First-principles data

reaction Ru(EtCp)(dmpd)* + O* → Ru(dmpd)* + cyclo[C(CH2CH3)(O)CHCHCHCH]* on Ru(0001) precovered with 7.5 O per nm², 1.59 nm² cell, dmpd: 2,4-dimethylpentadienyl; rev-vdW-DF2 (remark: this method missed its lab check on clean surfaces' barriers; the path may rise further; only an estimate, as no saddle converged); activation barrier from the separately adsorbed reactants 2.52 eV